First-principles data

| Compound | Space group | System | Functional | Isomer shift against a source of ¹⁸⁹Ir (Os) [mm/s] |
|---|---|---|---|---|
| RbNaOsO4 | I-4 | 189Os Mössbauer spectrum | DFT-r2SCAN | -3.46 |
| RaOsF6 | R-3m | 189Os Mössbauer spectrum | DFT-r2SCAN | 1.49 |
| BaInOsO6 | P312 | 189Os Mössbauer spectrum | DFT-r2SCAN | -1.86 |
| Sr2CrOsO6 | R-3 | 189Os Mössbauer spectrum | DFT-r2SCAN | 0.10 |